Simulation summary

Q: What does DFT-HSE06 give for the V_{C}–Si_{C} center in diamond (C) (charge -1, spin 1/2, about C2h symmetry, nucleus: C with 4 C at 1.52 to 1.56 Å, 1.52 Å from the atom with the most spin, mean of 4 alike)?
A: The isotropic ¹³C hyperfine coupling constant is -5.18 MHz, the b(¹³C) (where A∥ = a + 2b) is 1.95 MHz, the integrated spin magnetization in the atom's Voronoi volume is 0.008 electrons, the site-projected net spin of s character (PAW sphere) is -0.001 electrons and the p-orbital spin population in the atom's PAW sphere is 0.005 electrons.

Q: What does DD-PBE0 on HSE06 geometries give for a Pt_{Si} center in 4H-SiC (4H polytype, charge 0, spin 1, on the hexagonal site of Si, about Cs symmetry, nucleus: C with 4 Si at 1.88 to 1.89 Å, 4.76 Å from the atom with the most spin, mean of 4 alike) (remark: the ground state is unsure)?
A: The isotropic ¹³C hyperfine coupling constant is 7.04 MHz, the b(¹³C) (where A∥ = a + 2b) is 1.14 MHz and the integrated spin magnetization in the atom's Voronoi volume is 0.021 electrons.

Task: estimate the DFT-HSE06 result for the V_{Ge}–C_{Ge} center in Ge (at the measured lattice, charge -1, spin 1/2, about Cs symmetry, nucleus: C with 3 Ge at 1.99 to 2.00 Å, part of the defect and with the most spin) (remark: sensitive to the k-mesh).
Answer: isotropic ¹³C hyperfine coupling constant 98.3 MHz, b(¹³C) (where A∥ = a + 2b) 53.4 MHz, integrated spin magnetization in the atom's Voronoi volume 0.623 electrons, site-projected net spin of s character (PAW sphere) 0.024 electrons and p-orbital spin population in the atom's PAW sphere 0.308 electrons

Q: What does DD-PBE0 on HSE06 geometries give for C on O's site next to Ca on Al's site in alpha-Al2O3 (space group R-3c) (charge 0, spin 1/2, about C1 symmetry, nucleus: C with 1 O at 1.51 Å, 3 Al at 1.91 to 2.14 Å and 1 Ca at 2.31 Å, part of the defect and with the most spin) (remark: this charge is never the stable one)?
A: The isotropic ¹³C hyperfine coupling constant is 59.7 MHz, the b(¹³C) (where A∥ = a + 2b) is 68.6 MHz and the integrated spin magnetization in the atom's Voronoi volume is 0.646 electrons.

Task: estimate the r2SCAN on HSE06 geometries result for the C_{N}–C_{B} center in h-BN (at the measured lattice, charge -1, spin 1/2, about C2v symmetry, nucleus: C with 1 C at 1.40 Å and 2 N at 1.41 to 1.42 Å, part of the defect and with the most spin) (remark: in a test radical the isotropic part was over 25% off the all-electron value).
Answer: isotropic ¹³C hyperfine coupling constant 97.8 MHz and b(¹³C) (where A∥ = a + 2b) 54.0 MHz

Task: estimate the PBEsol on HSE06 geometries result for the Ta_{Hf}–C_{O} center in m-HfO2 (charge 0, spin 1/2, on the O site with 4 Hf at a mean 2.20 Å, about C1 symmetry, nucleus: C with 1 Ta at 2.03 Å and 3 Hf at 2.25 to 2.34 Å, part of the defect and with the most spin) (remark: this charge is never the stable one).
Answer: isotropic ¹³C hyperfine coupling constant 31.3 MHz, b(¹³C) (where A∥ = a + 2b) 52.1 MHz and integrated spin magnetization in the atom's Voronoi volume 0.628 electrons